Computed values

the reaction SiHCl3* → SiHCl2* + Cl* on Si-terminated tetragonal MoSi2(112) precovered with 12.1 O per nm², 1.24 nm² cell by optB88-vdW//rev-vdW-DF2 (remark: not checked against measurements; the surface itself rearranges; the layer has a lower arrangement that the search missed; may include a further rebuilding of the surface) → reaction energy (each species adsorbed separately) -0.21 eV
pristine AlN(10-10), etch step *AlCl + Cl2(g) → *AlCl-Cl + Cl (on 1 Al), where Cl is shared with Al (Cl2 splitting its Cl-Cl bond; once the site has reacted with 1 Cl2), computational cell spanning 0.93 nm² in the surface plane by r2SCAN+rVV10 (remark: not checked against measurements; the product is barely a minimum) → reaction energy (from the separated reactants to the product) -3.19 eV